Calculated properties

| compound | space group | system | functional | remark | formation enthalpy [eV] |
|---|---|---|---|---|---|
| Ca2ZnGa6 | C2/m | neutral Ga_Zn, 36-atom cell, from the pure elements | SG4 | doubtful: it includes the strain energy of another functional's geometry | -0.10 |
| MgLa3Ag4 | P4/mmm | neutral Mg_La (12-fold site), 32-atom cell, from the pure elements | rMS-RPBEl | doubtful: it includes the strain energy of another functional's geometry | 0.06 |
| CdIn2S2Se2 | C2 | neutral V_Cd, 35-atom cell, from the pure elements | r²SCAN+D3(BJ) | doubtful: it includes the strain energy of another functional's geometry | 4.09 |
| MnFeCoNi | I-4m2 | neutral Mn_Co, 32-atom cell, from the pure elements | MACE-MPA-0 (machine-learned potential) | - | 0.27 |
| EuPt2Si2 | Fmmm | neutral Eu_Pt, 30-atom cell, from the pure elements | PBEsol | - | 2.53 |
| In2Al3N5 | C2 | neutral N vacancy (next to 2 Al and 2 In), 30-atom cell, from the pure elements | HSE06 | doubtful: it includes the strain energy of another functional's geometry | 3.67 |
| Cd2Hg4STe5 | P3m1 | neutral S-on-Te antisite (site 5 of 5), 36-atom cell, from the pure elements | TM | doubtful: it includes the strain energy of another functional's geometry | 0.11 |
| CaMgCu | Pbcm | neutral Ar_i, 24-atom cell, from the pure elements | PBEsol | - | 3.07 |
| Sc2GeTe | R-3m | neutral O_i, 28-atom cell, from the pure elements | MACE-MPA-0 (machine-learned potential) | - | -2.89 |
| TlMnAlF6 | P312 | neutral He_i, 27-atom cell, from the pure elements | HSE06 | - | 0.11 |
| LaRh2P2 | P3_221 | neutral Rh_P, 30-atom cell, from the pure elements | PBEsol | - | 2.38 |
| Cs2SbOF5 | I4mm | neutral V_Cs, 36-atom cell, from the pure elements | SevenNet-0+D3(BJ) (machine-learned potential) | - | 4.74 |
| Ti4Pd5Zn | P4/mmm | neutral V_Ti (site 2 of 2), 40-atom cell, from the pure elements | BEEF-vdW | doubtful: it includes the strain energy of another functional's geometry | 1.41 |
| HfNbZn2 | P4/mmm | neutral Hf vacancy, 32-atom cell, from the pure elements | MACE-MPA-0 (machine-learned potential) | - | 2.31 |
| SrAuAs | P6_3/mmc | neutral Cu_i, 24-atom cell, from the pure elements | MS-PBEl | doubtful: it includes the strain energy of another functional's geometry | 2.28 |
| Mg2Pt5Au | Pbam | neutral Au-on-Pt antisite (site 2 of 3), 32-atom cell, from the pure elements | LDA | doubtful: it includes the strain energy of another functional's geometry | 0.05 |